Calculated properties

Crystal  System  Theory  Remark  Ground-state QTAIM charge of Hf [e]  Atoms-in-molecules (AIM) charge on Hf with the core vacancy present and its charge counted [e]  Gain in QTAIM electron population of the adsorbate due to the core hole (exaggerates the charge transfer)
hydroxylated (-111) face of monoclinic-phase HfO2 bearing 2.3 terminal and 2.3 bridging OH groups per square nanometer  Hf atom (bonded to 3 N and 5 C) of intact adsorbed HfCp(NMe2)3, coverage 0.76 per nm²  r2SCAN on r2SCAN+rVV10 geometries  -  2.29  2.23  0.11
α-cristobalite SiO2(101) surface with 4.9 single silanol groups per nm²  Hf atom (in C8H23HfN4; bonded to 4 N, and to 2 O of the surface) of the adsorbed product of the step O-Hf(NEtMe)3* + Me2NNH2 → O-Hf(NEtMe)2(NHNMe2)* + HNEtMe (earlier: Hf(NEtMe)4 binds at O-H and loses NEtMe as HNEtMe), coverage 0.61 per nm²  r2SCAN on r2SCAN+rVV10 geometries  the product may have lower forms  2.45  2.48  0.21